Computed values

compound & space group & case & theory & result \\
\hline
TaAu$_{5}$ & C2/m & - & LDA & density of states N(E) averaged over approximately E$_{F}$ ± 0.2 eV 0.457 states/eV per atom \\
B$_{5}$N$_{2}$As$_{3}$ & R3m & - & r²SCAN+SOC & density of states N(E) averaged over approximately E$_{F}$ ± 0.2 eV 0.015 states/eV per atom \\
SrMgAgSn$_{2}$ & I$\bar{4}$m2 & +3% uniaxial strain along [001] & r²SCAN & density of states N(E) averaged over approximately E$_{F}$ ± 0.2 eV 0.215 states/eV per atom; E$_{strain}$ 6.015 meV atom⁻¹; uniaxial stress σ (positive in tension) 2.356 GPa \\
Ni$_{5}$Al$_{3}$ & Cmmm & -1% biaxial strain in the (100) plane & LDA (VWN) & density of states N(E) averaged over approximately E$_{F}$ ± 0.2 eV 0.460 states/eV per atom \\
LaTaAs$_{2}$ & R$\bar{3}$m & on the lattice of LaHfAs2 & optB88-vdW & density of states N(E) averaged over approximately E$_{F}$ ± 0.2 eV 0.467 states/eV per atom; mean magnitude of the group velocity on the Fermi surface 3.702 10⁵ m/s \\
MoAgZn$_{2}$ & P4/mmm & - & LDA & density of states N(E) averaged over approximately E$_{F}$ ± 0.2 eV 0.318 states/eV per atom; mean magnitude of the group velocity on the Fermi surface 7.443 10⁵ m/s \\
Zr2VAl3 & R-3m & - & r²SCAN+SOC & density of states N(E) averaged over approximately E$_{F}$ ± 0.2 eV 0.744 states/eV per atom; highest spin magnetic moment among all atomic sites 1.286 μ_B; maximum absolute local orbital moment 0.038 μ_B \\
BaSrPdAl & R3m & - & r²SCAN+SOC & density of states N(E) averaged over approximately E$_{F}$ ± 0.2 eV 0.956 states/eV per atom; mean magnitude of the group velocity on the Fermi surface 3.162 10⁵ m/s \\
Ta2Pd & P4/nmm & +1.5% shear strain between [001] and [100] & HSE06 & density of states N(E) averaged over approximately E$_{F}$ ± 0.2 eV 0.651 states/eV per atom; E$_{strain}$ 1.181 meV atom⁻¹; τ 1.468 GPa \\
Y$_{3}$Fe$_{2}$Zn & P4/mmm & - & LDA & density of states N(E) averaged over approximately E$_{F}$ ± 0.2 eV 1.507 states/eV per atom; spin polarisation in the vicinity of the Fermi level -53.29 %; highest spin magnetic moment among all atomic sites 1.179 μ_B \\
SrLaInSn & F-43m & - & HSE06 & density of states N(E) averaged over approximately E$_{F}$ ± 0.2 eV 0.510 states/eV per atom; mean magnitude of the group velocity on the Fermi surface 7.048 10⁵ m/s \\
Cu$_{2}$In & Cmcm & +1% biaxial strain in the (001) plane & HSE06 & density of states N(E) averaged over approximately E$_{F}$ ± 0.2 eV 0.226 states/eV per atom; E$_{strain}$ 0.797 meV atom⁻¹; mean in-plane normal stress in the tension-positive convention 0.866 GPa \\